First-principles data

Formula & Case & Theory & ¹⁴N isotropic hyperfine coupling constant [MHz] & Dipolar hyperfine coupling T of ¹⁴N (A∥ = A_iso + 2T) [MHz] & ¹⁴N nuclear quadrupole coupling constant [MHz] & η & N↑ − N↓ in the atom's Voronoi cell [electrons] & Integrated s spin density inside the atomic PAW sphere [electrons] \\
\hline
β-Si3N4 & complex of Ge at the Si position and a N monovacancy, charge 0, spin 1/2, on the N site with 3 Si at a mean 1.73 Å, about Cs symmetry, nucleus: N with 3 Si at 1.71 to 1.72 Å, 4.69 Å from the atom with the most spin & hybrid DFT (HSE06) & 23.7 & 4.24 & -2.07 & 0.21 & 0.082 & 0.008 \\